Calculations on Ca,Ta-codoped polar orthorhombic HfO₂ (Pca2₁) with 3.12% Ca and 6.25% Ta on the cation sites (stress-free, one quasi-random Hf29Ta2CaO64 cell, single domain, axis 1 the long one and 3 along the polarization as counted from fluorite) with DFT-LDA (remark: not checked against measurements) yield a stiffness matrix element C44 of 94 GPa, a stiffness matrix element C55 of 100 GPa and a stiffness matrix element C66 of 141 GPa.
Calculations on a surface Hf atom (bonded to 8 O; 2.2 Å below the adsorbate-free surface's top heavy atom) beside reacted XeF2 (split into Xe (with no bond to the surface) and 2 × F (on Hf)) on (-111) face of monoclinic-phase HfO₂ hydroxylated to 2.3 terminal and 2.3 bridging OH nm⁻² with 2.3 coadsorbed H₂O nm⁻² (coverage 0.76 per nm²) with HSE06 ΔSCF on r2SCAN+rVV10 geometries (remark: its lab check passed, but had no case like this; other products may be lower; less sure for a transition metal in a compound) yield a Hf 4f7/2 relative binding energy (substrate line set to zero) of 0.12 eV.
With rev-vdW-DF2, we obtain for the elementary step Al(CH₃)₂Cl* → Al(CH₃)₂* + Cl* on the Al/Ni-terminated NiAl(110) surface precovered by 1.2 iPr-amd nm⁻² (1.64 nm² cell, iPr-amd: N,N'-diisopropylacetamidinate) (remark: this method missed its lab check on clean surfaces' barriers) an activation energy from the adsorbed reactant of 0.39 eV and an apparent activation energy relative to the gas-phase reactant of -0.53 eV.
Calculations on an O atom (bonded to 2 In and 1 Ga; 2.56 Å from the defect) at an O vacancy with one H 4.2 Å away (charge -1; as H on metal; the missing O was bonded to 2 In and 2 Ga; the metals nearest to the vacant site are In at 1.6 Å, Zn at 1.8 Å, Ga at 1.9 Å, Ga at 3.1 Å and Ga at 3.6 Å) in amorphous oxide with a metal composition of In:Ga:Zn = 2:3:1 with HSE06 on r2SCAN geometries (remark: such values missed their lab check; a learned potential made the glass; it may ionize in a larger cell; metals trap two of the electrons, and in HSE06 such forms are almost never as stable as charge +1) yield a ¹⁷O NMR quadrupolar coupling parameter C_Q of 5.22 MHz.
Calculations on the decomposition of surface-bound H₂O to surface-bound OH and H on Ru(0001) with 9.8 coadsorbed CO per nm² (1.02 nm² cell) with rev-vdW-DF2 (remark: this method missed its lab check on clean surfaces' barriers; any barrier to entering the layer is left out) yield an apparent activation energy relative to the gas-phase reactant of 0.28 eV.
Calculations on β-Ga₂O₃ (C2/m) with substitutional Te_Ga at a concentration of 1.6×10²¹ cm⁻³ (4.17% of Ga sites) (periodic array of neutral dopants, site beside 6 O, at the undoped r2SCAN lattice, site symmetry m, no spin-orbit coupling) with HSE06 on r2SCAN geometries (remark: not checked against measurements; another form is close in energy, and other methods may prefer it) yield a theoretical band center of the lowest spin-majority impurity band in the band gap, measured from the valence band maximum of 1.17 eV, a theoretical lowest majority-spin in-gap impurity band, lower edge relative to the valence band maximum of 0.90 eV, a theoretical upper edge of the lowest impurity band for majority spin in the forbidden gap relative to the valence-band top of 1.25 eV, an occupancy of the lowest majority-spin impurity band in the band gap of 100 %, a Te weight of the lowest majority-spin impurity band in the band gap of 24 % and a tellurium-neighbour weight of the lowest majority-spin impurity band in the gap of 62 %.
Calculations on a pair made of substitutional scandium on the aluminum site and substitutional calcium on the aluminum site (ScAl–CaAl) in AlN (charge +1, spin 1, about Cs symmetry, nucleus: N with 4 Al at 1.85 to 1.90 Å, 2.8 Å from the atom with the most spin, mean of 2 alike) with r2SCAN on HSE06 geometries yield a ¹⁴N NQCC of 0.16 MHz and a N↑ − N↓ in the atom's Voronoi cell of 0.063 electrons.
With HSE06-D3(BJ)//r2SCAN+rVV10, we obtain for the ligand transfer F* + GaCl3 → Cl* + GaFCl2, which hands Cl to a top Al atom (originally bonded to 3 O and 3 F) on fluorinated α-Al₂O₃(0001), θ(F) = 15.3 nm⁻² (1.37 nm² cell) (remark: not checked against measurements) an E_ads of the reactant prior to reaction (more negative = stronger binding) of -0.51 eV and a ΔE (separated reactants → separated products, most stable surface structure found) of 1.38 eV.
With HSE06 hybrid DFT, we obtain for Co on Ti's site in anatase TiO2 (space group I41/amd) (net spin 1 μB at charge 0 and 2 μB at charge -1, in a metastable form at charge -1) (remark: the same atoms are lower as another defect; a lower electronic state was found) an acceptor level (0/−) above Ev of 1.38 eV and an acceptor level (0/−) below Ec of 2.29 eV.
Calculations on single Cd atom on freestanding 1T-PtS₂ monolayer with two S vacancies at nearest sites on opposite faces (where it lands, in a periodic sheet of 46 atoms) with r2SCAN+rVV10 yield a HOMO energy relative to the vacuum level on the atom's side of -5.37 eV and a lowest unoccupied level relative to vacuum on the atom side of -4.92 eV.
Calculations on perovskite BaTiO₃ with 1 Ba replaced by Zn in a supercell of 8 formula units (stress-free, space group P4mm, pseudocubic axes a ≤ b ≤ c) with PBEsol on r2SCAN+rVV10 geometries (remark: not checked against measurements) yield an avg. Ba Born effective charge (BEC, aa component) of 2.74 e, an average Ba Born charge Z* parallel to b of 2.74 e, a Born effective charge along c averaged over all Ba ions of 2.89 e, an avg. Zn Born effective charge (BEC, aa component) of 2.52 e, an average Zn Born charge Z* parallel to b of 2.52 e and a Born effective charge along c averaged over all Zn ions of 1.74 e.
Calculations on a pair made of substitutional yttrium on the zirconium site and substitutional aluminum on the zirconium site (YZr–AlZr) in ordered Hf₀.₅Zr₀.₅O₂ (space group Pc, no. 7) (polar orthorhombic phase, Hf and Zr in alternate (001) planes, charge -1, spin 1/2, about C1 symmetry, nucleus: O with 1 Hf at 2.05 Å, 1 Zr at 2.12 Å and 1 Y at 2.14 Å, 2.93 Å from the atom with the most spin) with HSE06 hybrid DFT (remark: this charge is never the stable one) yield a p-projected spin magnetization within the atom's PAW sphere of 0.018 electrons.
Calculations on Cl at the Σ = 9 (114)[1-10] symmetric tilt grain boundary in fcc Ir (substituting for Ir, 0.8 solute atoms per nm²) with r2SCAN meta-GGA (remark: a lower structure may exist) yield a d_min(Cl-Ir) of 2.40 Å, a q_Bader(Cl solute) of -0.33 e and a normal expansion relative to the clean grain boundary of 0.02 Å.
With r2SCAN meta-GGA, we obtain for an O atom (bonded to 2 Ga and 1 Zn; 3.07 Å from the defect) at an O vacancy holding two H (charge +2; as one H on metal and a hydroxyl; the missing O was bonded to 3 Ga and 1 Zn; nearest metals Ga at 1.8 Å, Ga at 2.0 Å, Ga at 2.4 Å, Zn at 2.7 Å and Ga at 3.5 Å) in amorphous oxide with a metal composition of In:Ga:Zn = 1:4:1 (remark: not checked against measurements; a learned potential made the glass; without the cell's charged background, about 0.2 eV higher per unit of positive charge; with the core hole its sign may differ) an initial-state O 1s binding energy relative to the average for oxygen in the defect-free film of -0.35 eV and a ΔEB(O 1s, initial state) with respect to the same site in the defect-free cell of 0.04 eV.
Calculations on an O atom (of a hydroxyl; neighbours Zn at 2.01 Å (which has 4 O), In at 2.21 Å (5 O), Zn at 2.23 Å (4 O); H at 0.971 Å; 0.97 Å from the defect) at interstitial H (charge +1; as a hydroxyl; nearest metals Zn at 2.4 Å, In at 2.5 Å, Zn at 2.6 Å, Ga at 2.8 Å and Zn at 3.5 Å) in amorphous oxide with a metal composition of In:Ga:Zn = 1:3:2 with LAK on r2SCAN geometries (remark: such values missed their lab check; a learned potential made the glass) yield a ¹⁷O NMR quadrupolar coupling parameter C_Q of -6.00 MHz and a η (EFG) of 0.10.
With r2SCAN meta-GGA, we obtain for an O atom (bonded to 1 In, 1 Ga and 1 Zn; 3.58 Å from the defect) at interstitial H (charge -1; as a hydroxyl; nearest metals In at 2.6 Å, In at 2.7 Å, Ga at 2.7 Å, In at 2.8 Å and In at 3.0 Å) in amorphous In-Ga-Zn oxide (In:Ga:Zn = 2:1:2) (remark: such values missed their lab check; a learned potential made the glass; it may ionize in a larger cell; metals trap two of the electrons, and in HSE06 such forms are almost never as stable as charge +1; includes a lasting rearrangement of the glass) a ¹⁷O NMR quadrupolar coupling parameter C_Q of 6.03 MHz and a η (EFG) of 0.66.
Calculations on a nitrogen-on-gallium antisite (NGa) in GaN (charge +3, Cs symmetry, local vibrational mode: the 4th highest of 6, mostly of atoms other than the defect's N, in a phonon gap) with r2SCAN meta-GGA (remark: its lab check passed, but had no case like this) yield a harmonic vibrational frequency of 473 cm-1.
Calculations on a pair made of a vacancy on the oxygen sublattice and substitutional niobium on the zirconium site (VO–NbZr) in monoclinic ZrO₂ (charge 0, spin 1/2, on the O site with 4 Zr at a mean 2.21 Å, about C1 symmetry, nucleus: Zr with 7 O at 2.05 to 2.27 Å, 3.57 Å from the atom with the most spin) with r2SCAN on HSE06 geometries (remark: hardly checked against measurements for such a metal; the isotropic part lacks core polarization; in a test radical the isotropic part was over 25% off the all-electron value) yield a Zr-91 spin-dipolar hyperfine constant A_dip (A∥ = A_iso + 2A_dip) of -0.35 MHz.
Calculations on a Ga atom (bonded to 4 O; 3.53 Å from the defect) at interstitial H (charge +1; as a hydroxyl; nearest metals Ga at 2.4 Å, Zn at 2.6 Å, Ga at 2.7 Å, Ga at 3.3 Å and In at 3.4 Å) in amorphous In-Ga-Zn oxide (In:Ga:Zn = 1:2:1) with r2SCAN meta-GGA (remark: not checked against measurements; a learned potential made the glass; without the cell's charged background, about 0.2 eV higher per unit of positive charge; with the core hole its sign may differ) yield an initial-state Ga 1s binding energy relative to the average for gallium in the defect-free film of 0.09 eV and a ΔEB(Ga 1s, initial state) with respect to the same site in the defect-free cell of 0.09 eV.
With r2SCAN meta-GGA, we obtain for a pair made of a vacancy on the oxygen sublattice and substitutional nitrogen on the oxygen site (VO–NO) in tetragonal ZrSiO₄ (space group I4₁/amd, no. 141) (in its lowest form at each charge) (remark: not checked against measurements) a relaxation volume in charge state -1 with the Fermi level at the valence band maximum of -0.3 Å³, a relaxation volume in charge state -1 with the Fermi level at the conduction band minimum of -4.7 Å³, a change in formation energy per unit tensile biaxial strain in the (001) plane for charge state -1 with the Fermi level at the valence band maximum of -11 meV/%, a strain sensitivity of the defect formation energy under [100] uniaxial tensile stress, signed minimum over orientations (q = -1, Fermi level at VBM) of -15 meV/% and a maximum strain derivative of the defect formation energy over orientations, uniaxial tension along [100], charge state -1, Fermi level at the VBM of 5 meV/%.
With PBEsol ΔSCF on r2SCAN+rVV10 geometries, we obtain for a C atom (bonded to 2 H, C and Al, and to Ta of the surface; one of 2 alike) of intact adsorbed AlEt3 on bare cubic TaN(100), distorted (coverage 0.65 per nm²) (remark: its lab check passed, but had no case like this; the thin slab distorts; the surface is metastable, as it has a lower form; the slab is probably too thin, so it may be 0.4 eV off) a binding energy of the C 1s photoemission line (zero at the Fermi level, calibrated using one measured line) of 284.70 eV.
With r2SCAN+rVV10//rev-vdW-DF2, we obtain for the reaction BH2OC(CH3)(CHC(CH3)(O))* → BHOC(CH3)(CHC(CH3)(O))* + H* on Mo(110) (remark: the same calculation in rev-vdW-DF2 missed its lab check; a lower, chelated state may have been missed) an activation energy from the adsorbed reactant of 0.37 eV.
Calculations on the recoil ejection of Br from the surface of amorphous InGaZnO₄ loaded with 3.4 nm⁻² HBr, starting from the bare surface (kick along the outward normal to the Br atom, which has 1 Br-In bond to the surface and is outermost, 1.16 nm² cell at 0 K, one trajectory after a recoil of 4.614 eV) with r2SCAN molecular dynamics (remark: the fragment may still share charge with the slab where its flight was stopped; a learned potential made the glass) yield a magnetic moment from the spin density inside the Br's atomic spheres at a simulation time of 16.3 fs of 0.00 Bohr magnetons, a magnetic moment from the spin density inside the Br's atomic spheres at a simulation time of 32.8 fs of 0.00 Bohr magnetons, a magnetic moment from the spin density inside the Br's atomic spheres at a simulation time of 50.8 fs of 0.00 Bohr magnetons, a magnetic moment from the spin density inside the Br's atomic spheres at a simulation time of 73.3 fs of 0.00 Bohr magnetons, a magnetic moment from the spin density inside the Br's atomic spheres at a simulation time of 97.3 fs of 0.00 Bohr magnetons and a magnetic moment from the spin density inside the Br's atomic spheres at a simulation time of 124.3 fs of 0.00 Bohr magnetons.
Calculations on a Zn atom (bonded to 4 O; 2.73 Å from the defect) at an O vacancy (charge +2; the missing O was bonded to 2 In and 2 Zn; nearest metals In at 2.1 Å, In at 2.2 Å, Zn at 2.4 Å, Zn at 2.7 Å and Zn at 3.3 Å) in amorphous In-Zn oxide (In:Zn = 1:1) with LAK on r2SCAN geometries (remark: such values missed their lab check; a learned potential made the glass) yield a ⁶⁷Zn quadrupole coupling constant (C_Q) of -33.0 MHz.